Simulation summary

We ran r²SCAN on interstitial H at the coincidence heterointerface joining Al-terminated θ-phase CuAl$_{2}$(001) to N-terminated WC-structured TaN(0001) (one solute atom per 1.08 nm², matched at 3:15 surface cells, rotated by 15°, TaN strained by 0.1% and -3.7%) (remark: not checked against measurements; an idealized interface, with no sites tried inside the TaN; the fracture surfaces are metastable; the conductor would break within itself first) and found that its bulk-to-free-surface segregation energy of an interstitial solute, bulk CuAl$_{2}$ to TaN fracture surface (negative ⇒ segregation favoured) is -1.64 eV.